compound  system  theory  remark  result
a-InGaZnO₄ obtained at a quenching rate of 270 K ps⁻¹  In atom (neighbours O at 2.12, 2.18, 2.20, 2.21 and 2.32 Å; nearest metal Ga at 3.02 Å; 3.52 Å from the defect) at an O vacancy holding one H (charge 0; as H on metal; the missing O was bonded to 2 In and 2 Zn; nearest metals Zn at 1.9 Å, In at 2.0 Å, In at 2.5 Å, Zn at 2.8 Å and In at 3.5 Å)  LAK on r²SCAN geometries  not checked against measurements; a learned potential made the glass; the isotropic part lacks core polarization; this form is never the stable one in HSE06  isotropic ¹¹⁵In hyperfine coupling 174 MHz; principal ¹¹⁵In hyperfine value (smallest in size) 130 MHz; principal ¹¹⁵In hyperfine value (middle in size) 135 MHz; principal ¹¹⁵In hyperfine value (largest in size) 256 MHz
a-InGaO (In:Ga = 1:5)  In atom (neighbours O at 2.08, 2.09, 2.10, 2.31, 2.44 and 2.61 Å; nearest metal Ga at 3.11 Å; 6.82 Å from the defect) at an O vacancy holding one H (charge 0; as H on metal; the missing O was bonded to 3 Ga; nearest metals Ga at 1.6 Å, Ga at 1.9 Å, Ga at 2.3 Å, Ga at 3.4 Å and Ga at 3.6 Å)  r2SCAN  not checked against measurements; a learned potential made the glass; this method's Ga and In couplings were 30 to 70% too small in two measured radicals; the isotropic part lacks core polarization; this form is never the stable one in HSE06  isotropic ¹¹⁵In hyperfine coupling 74.2 MHz; principal ¹¹⁵In hyperfine value (smallest in size) 72.3 MHz; principal ¹¹⁵In hyperfine value (middle in size) 72.7 MHz; principal ¹¹⁵In hyperfine value (largest in size) 77.5 MHz
amorphous phase of In-Ga-Zn-O with 5:1:6 cation stoichiometry  In atom (neighbours O at 2.09, 2.24, 2.26, 2.31 and 2.36 Å; nearest metal In at 3.26 Å; 2.0 Å from the defect) with the most spin in its sphere at an O vacancy (charge +1; the missing O was bonded to 2 In and 2 Zn; nearest metals In at 2.0 Å, Zn at 2.0 Å, In at 2.5 Å, Zn at 2.7 Å and Zn at 3.1 Å)  r2SCAN  not checked against measurements; a learned potential made the glass; it may ionize in a larger cell; this method's Ga and In couplings were 30 to 70% too small in two measured radicals; the isotropic part lacks core polarization; this form is never the stable one in HSE06  isotropic ¹¹⁵In hyperfine coupling 2900 MHz; principal ¹¹⁵In hyperfine value (smallest in size) 2854 MHz; principal ¹¹⁵In hyperfine value (middle in size) 2855 MHz; principal ¹¹⁵In hyperfine value (largest in size) 2990 MHz
amorphous In-Ga-Zn oxide (In:Ga:Zn = 2:1:3)  In atom (neighbours O at 2.03, 2.17, 2.20 and 2.27 Å; nearest metal Zn at 2.78 Å; 1.98 Å from the defect) with the most spin in its sphere at an O vacancy (charge +1; the missing O was bonded to 1 In and 2 Zn; nearest metals Zn at 1.6 Å, In at 2.0 Å, Zn at 2.5 Å, Zn at 3.3 Å and Zn at 3.4 Å)  LAK on r²SCAN geometries  not checked against measurements; a learned potential made the glass; the structure isn't a minimum in HSE06; it may ionize in a larger cell; the isotropic part lacks core polarization; this form is never the stable one in HSE06  isotropic ¹¹⁵In hyperfine coupling 2257 MHz; principal ¹¹⁵In hyperfine value (smallest in size) 2188 MHz; principal ¹¹⁵In hyperfine value (middle in size) 2194 MHz; principal ¹¹⁵In hyperfine value (largest in size) 2388 MHz
amorphous phase of In-Ga-Zn-O with 2:3:1 cation stoichiometry  In atom (neighbours O at 2.10, 2.11, 2.16, 2.18 and 2.22 Å; nearest metal Ga at 3.14 Å; 2.83 Å from the defect) at interstitial H (charge 0; as H on metal; nearest metals Zn at 1.9 Å, Zn at 1.9 Å, In at 2.8 Å, In at 3.0 Å and Ga at 3.2 Å)  LAK on r²SCAN geometries  a learned potential made the glass; the isotropic part lacks core polarization; this form is never the stable one in HSE06  isotropic ¹¹⁵In hyperfine coupling -30.0 MHz; principal ¹¹⁵In hyperfine value (smallest in size) -28.9 MHz; principal ¹¹⁵In hyperfine value (middle in size) -30.5 MHz; principal ¹¹⁵In hyperfine value (largest in size) -30.6 MHz
amorphous In-Zn oxide (In:Zn = 1:3)  In atom (neighbours O at 2.12, 2.19, 2.20, 2.20, 2.24 and 2.33 Å; nearest metal Zn at 2.96 Å; 4.71 Å from the defect) at an O vacancy holding two H (charge +1; as two H on metals; the missing O was bonded to 4 Zn; nearest metals Zn at 1.7 Å, Zn at 2.0 Å, Zn at 2.5 Å, Zn at 3.2 Å and Zn at 3.5 Å)  r2SCAN  a learned potential made the glass; the structure isn't a minimum in HSE06; this method's Ga and In couplings were 30 to 70% too small in two measured radicals; the isotropic part lacks core polarization; this form is never the stable one in HSE06  isotropic ¹¹⁵In hyperfine coupling -32.1 MHz; principal ¹¹⁵In hyperfine value (smallest in size) -30.9 MHz; principal ¹¹⁵In hyperfine value (middle in size) -32.4 MHz; principal ¹¹⁵In hyperfine value (largest in size) -32.9 MHz
amorphous phase of In-Ga-Zn-O with 5:1:3 cation stoichiometry  metal with the most spin at an O vacancy (charge +1)  r2SCAN  not checked against measurements; a learned potential made the glass; this method's Ga and In couplings were 30 to 70% too small in two measured radicals; the isotropic part lacks core polarization; such forms are almost never the stable ones; most sites may ionize in a larger cell; some sites aren't minima in HSE06; some sites ionize in HSE06  isotropic ¹¹⁵In hyperfine coupling (mean over 7 sites where that is In) 2446 MHz; isotropic ¹¹⁵In hyperfine coupling (lowest of 7 sites where that is In) 796 MHz; isotropic ¹¹⁵In hyperfine coupling (highest of 7 sites where that is In) 4007 MHz; scatter (1σ) of the isotropic ¹¹⁵In hyperfine coupling (over 7 sites where that is In) 1252 MHz; isotropic ¹¹⁵In hyperfine coupling (mean over the 4 sites where it's bonded to 4 O) 2553 MHz; isotropic ¹¹⁵In hyperfine coupling (mean over the 3 sites where it's bonded to 5 O) 2303 MHz
amorphous phase of In-Ga-Zn-O with 1:1:2 cation stoichiometry  In atom (neighbours O at 2.10, 2.12, 2.14, 2.20, 2.23 and 2.27 Å; nearest metal In at 3.07 Å; 4.95 Å from the defect) at an O vacancy (charge +1; the missing O was bonded to 1 Ga and 3 Zn; nearest metals Ga at 1.6 Å, Zn at 2.0 Å, Zn at 2.1 Å, Zn at 2.3 Å and Zn at 3.3 Å)  r2SCAN  not checked against measurements; a learned potential made the glass; this method's Ga and In couplings were 30 to 70% too small in two measured radicals; the isotropic part lacks core polarization; this form is never the stable one in HSE06  isotropic ¹¹⁵In hyperfine coupling 56.6 MHz; principal ¹¹⁵In hyperfine value (smallest in size) 54.5 MHz; principal ¹¹⁵In hyperfine value (middle in size) 54.5 MHz; principal ¹¹⁵In hyperfine value (largest in size) 60.7 MHz
amorphous phase of In-Ga-Zn-O with 4:1:1 cation stoichiometry  In atom (neighbours O at 2.07, 2.11, 2.13, 2.17, 2.19 and 2.47 Å; nearest metal In at 3.23 Å; 5.08 Å from the defect) at an O vacancy holding one H (charge 0; as H on metal; the missing O was bonded to 3 In and 1 Zn; nearest metals In at 1.9 Å, Ga at 1.9 Å, In at 2.5 Å, In at 3.0 Å and Zn at 3.0 Å)  LAK on r²SCAN geometries  not checked against measurements; a learned potential made the glass; the structure isn't a minimum in HSE06; it may ionize in a larger cell; the isotropic part lacks core polarization; this form is never the stable one in HSE06  isotropic ¹¹⁵In hyperfine coupling 27.6 MHz; principal ¹¹⁵In hyperfine value (smallest in size) 26.8 MHz; principal ¹¹⁵In hyperfine value (middle in size) 27.1 MHz; principal ¹¹⁵In hyperfine value (largest in size) 28.7 MHz
amorphous phase of In-Ga-Zn-O with 10:1:1 cation stoichiometry  metal with the most spin at an O vacancy (charge +1)  HSE06 on r²SCAN geometries  not checked against measurements; a learned potential made the glass; this method's Ga and In couplings were 30 to 70% too small in two measured radicals; the isotropic part lacks core polarization; such forms are almost never the stable ones; some sites may ionize in a larger cell; some sites ionize in HSE06  isotropic ¹¹⁵In hyperfine coupling (mean over 6 sites where that is In) 2980 MHz; isotropic ¹¹⁵In hyperfine coupling (lowest of 6 sites where that is In) 1599 MHz; isotropic ¹¹⁵In hyperfine coupling (highest of 6 sites where that is In) 4819 MHz; scatter (1σ) of the isotropic ¹¹⁵In hyperfine coupling (over 6 sites where that is In) 1136 MHz; isotropic ¹¹⁵In hyperfine coupling (mean over the 3 sites where it's bonded to 3 O) 3821 MHz; isotropic ¹¹⁵In hyperfine coupling (mean over the 3 sites where it's bonded to 4 O) 2139 MHz
amorphous In-Ga-Zn oxide (In:Ga:Zn = 1:2:1)  In atom (neighbours O at 2.06, 2.14, 2.15, 2.18, 2.27 and 2.43 Å; nearest metal Zn at 3.11 Å; 4.31 Å from the defect) at an O vacancy (charge +1; the missing O was bonded to 3 Ga; nearest metals Ga at 1.7 Å, Ga at 2.7 Å, Ga at 3.2 Å, Zn at 3.3 Å and Zn at 3.4 Å)  HSE06 on r²SCAN geometries  not checked against measurements; a learned potential made the glass; this method's Ga and In couplings were 30 to 70% too small in two measured radicals; the isotropic part lacks core polarization; this form is never the stable one in HSE06  isotropic ¹¹⁵In hyperfine coupling 65.3 MHz; principal ¹¹⁵In hyperfine value (smallest in size) 64.4 MHz; principal ¹¹⁵In hyperfine value (middle in size) 65.1 MHz; principal ¹¹⁵In hyperfine value (largest in size) 66.3 MHz
amorphous In-Ga oxide (In:Ga = 3:1)  In atom (neighbours O at 2.07, 2.07, 2.16, 2.29 and 2.29 Å; nearest metal Ga at 3.01 Å; 2.13 Å from the defect) at an O vacancy (charge +1; the missing O was bonded to 2 In and 1 Ga; nearest metals Ga at 1.8 Å, In at 2.1 Å, In at 2.7 Å, In at 2.9 Å and In at 3.7 Å)  HSE06 on r²SCAN geometries  not checked against measurements; a learned potential made the glass; this method's Ga and In couplings were 30 to 70% too small in two measured radicals; the isotropic part lacks core polarization; this form is never the stable one in HSE06  isotropic ¹¹⁵In hyperfine coupling 353 MHz; principal ¹¹⁵In hyperfine value (smallest in size) 323 MHz; principal ¹¹⁵In hyperfine value (middle in size) 327 MHz; principal ¹¹⁵In hyperfine value (largest in size) 409 MHz
amorphous phase of In-Ga-Zn-O with 1:3:6 cation stoichiometry  In atom (neighbours O at 2.06, 2.11, 2.13, 2.18 and 2.22 Å; nearest metal Zn at 2.99 Å; 3.53 Å from the defect) at an O vacancy (charge +1; the missing O was bonded to 3 In and 1 Zn; nearest metals In at 2.3 Å, Zn at 2.5 Å, In at 2.5 Å, In at 2.6 Å and In at 3.0 Å)  HSE06 on r²SCAN geometries  not checked against measurements; a learned potential made the glass; it may ionize in a larger cell; this method's Ga and In couplings were 30 to 70% too small in two measured radicals; the isotropic part lacks core polarization; this form is never the stable one in HSE06  isotropic ¹¹⁵In hyperfine coupling 113 MHz; principal ¹¹⁵In hyperfine value (smallest in size) 111 MHz; principal ¹¹⁵In hyperfine value (middle in size) 112 MHz; principal ¹¹⁵In hyperfine value (largest in size) 116 MHz
amorphous In-Ga-Zn oxide (In:Ga:Zn = 1:3:2)  In atom (neighbours O at 2.00, 2.05, 2.06 and 2.07 Å; nearest metal Zn at 2.79 Å; 4.63 Å from the defect) at an O vacancy (charge +1; the missing O was bonded to 2 In and 2 Zn; nearest metals In at 2.0 Å, Zn at 2.1 Å, Zn at 2.3 Å, In at 2.8 Å and Zn at 3.2 Å)  LAK on r²SCAN geometries  not checked against measurements; a learned potential made the glass; the isotropic part lacks core polarization; this form is never the stable one in HSE06  isotropic ¹¹⁵In hyperfine coupling 40.5 MHz; principal ¹¹⁵In hyperfine value (smallest in size) 38.9 MHz; principal ¹¹⁵In hyperfine value (middle in size) 39.1 MHz; principal ¹¹⁵In hyperfine value (largest in size) 43.6 MHz
a-InZnO (In:Zn = 2:1)  In atom (neighbours O at 2.08, 2.08, 2.12, 2.14 and 2.18 Å; nearest metal Zn at 3.09 Å; 4.63 Å from the defect) at an O vacancy (charge +1; the missing O was bonded to 3 In; nearest metals In at 2.0 Å, In at 2.1 Å, In at 2.9 Å, In at 3.2 Å and In at 3.7 Å)  LAK on r²SCAN geometries  not checked against measurements; a learned potential made the glass; it may ionize in a larger cell; the isotropic part lacks core polarization; this form is never the stable one in HSE06  isotropic ¹¹⁵In hyperfine coupling 103 MHz; principal ¹¹⁵In hyperfine value (smallest in size) 101 MHz; principal ¹¹⁵In hyperfine value (middle in size) 101 MHz; principal ¹¹⁵In hyperfine value (largest in size) 106 MHz
a-InGaO (In:Ga = 1:2)  In atom (neighbours O at 2.10, 2.12, 2.13, 2.16, 2.23 and 2.42 Å; nearest metal In at 3.08 Å; 6.12 Å from the defect) at an O vacancy (charge +1; the missing O was bonded to 1 In and 2 Ga; nearest metals Ga at 1.7 Å, In at 1.9 Å, Ga at 2.3 Å, In at 2.7 Å and Ga at 3.5 Å)  LAK on r²SCAN geometries  not checked against measurements; a learned potential made the glass; the isotropic part lacks core polarization; this form is never the stable one in HSE06  isotropic ¹¹⁵In hyperfine coupling 72.8 MHz; principal ¹¹⁵In hyperfine value (smallest in size) 71.2 MHz; principal ¹¹⁵In hyperfine value (middle in size) 71.3 MHz; principal ¹¹⁵In hyperfine value (largest in size) 75.8 MHz